According to EAM (force field), MoAl$_{5}$ (P6$_{3}$22) (uniaxially strained by -2% along [0001]) has a total energy per atom referenced to zero strain of 1.709 meV/atom and a uniaxial normal stress (compression negative) of -1.649 GPa.
According to PBE+D3(BJ), Sb$_{2}$SSeI$_{2}$ (P2$_{1}$/m) (uniaxially strained by -1.6% along [001]) has a total energy per atom referenced to zero strain of 0.634 meV/atom and a uniaxial normal stress (compression negative) of -0.417 GPa.
At the PET-OMAD-S (machine-learned potential) level, Ga$_{5}$AlP$_{6}$ (C222) (+2.4% biaxial strain parallel to (001)) shows a total energy per atom referenced to zero strain of 8.195 meV/atom and an average in-plane stress (σ$_{xx}$ + σ$_{yy}$)/2 (tensile > 0) of 2.678 GPa.
At the Stillinger-Weber (force field) level, HgZnSeTe (R3m) (-2% biaxial strain parallel to (10$\bar{1}$0)) shows a total energy per atom referenced to zero strain of 5.831 meV/atom and an average in-plane stress (σ$_{xx}$ + σ$_{yy}$)/2 (tensile > 0) of -1.733 GPa.
According to PET-MAD-S 1.6+D3(BJ) (machine-learned potential), Li4AsH (I41/a) (-1.5% uniaxial strain along [001]) has a total energy per atom referenced to zero strain of 0.726 meV/atom and a uniaxial normal stress (compression negative) of -1.036 GPa.
According to MACE-MPA-0 (machine-learned potential), Ni$_{4}$MnCu$_{3}$ (I4/mmm) (+1.5% biaxial strain parallel to (001)) has a total energy per atom referenced to zero strain of 2.581 meV/atom and an average in-plane stress (σ$_{xx}$ + σ$_{yy}$)/2 (tensile > 0) of 2.274 GPa.
According to rev-vdW-DF2, ordered GeS$_{0.5}$Se$_{0.5}$ (Pmc2$_{1}$) (+3% biaxial strain parallel to (001)) has a total energy per atom referenced to zero strain of 10.46 meV/atom and an average in-plane stress (σ$_{xx}$ + σ$_{yy}$)/2 (tensile > 0) of 2.410 GPa.
At the MACE-MPA-0 (machine-learned potential) level, V$_{4}$Ni$_{4}$SnSi$_{3}$ (P$\bar{4}$3m) (uniaxially strained by -1.6% along [111]) shows a total energy per atom referenced to zero strain of 1.968 meV/atom and a uniaxial normal stress (compression negative) of -2.724 GPa.
According to RPBE, zinc-blende InSb (F-43m) (+1.6% uniaxial strain along [111], other dimensions held) has a total energy per atom referenced to zero strain of 1.823 meV/atom and a uniaxial normal stress (compression negative) of 0.995 GPa.
At the r2SCAN level, CuBiOTe (P4/nmm) (-0.5% biaxial strain parallel to (001)) shows a total energy per atom referenced to zero strain of 0.486 meV/atom and an average in-plane stress (σ$_{xx}$ + σ$_{yy}$)/2 (tensile > 0) of -0.684 GPa.
At the PET-OMat-S (machine-learned potential) level, ordered Hf$_{0.25}$Zr$_{0.75}$O$_{2}$ (I$\bar{4}$2m) (+0.75% biaxial strain parallel to (110)) shows a total energy per atom referenced to zero strain of 0.964 meV/atom and an average in-plane stress (σ$_{xx}$ + σ$_{yy}$)/2 (tensile > 0) of 1.795 GPa.
At the PBE level, CoNi$_{2}$Si$_{6}$ (P$\bar{3}$m1) (+1.5% biaxial strain parallel to (0001)) (remark: doubtful) shows a total energy per atom referenced to zero strain of 6.145 meV/atom.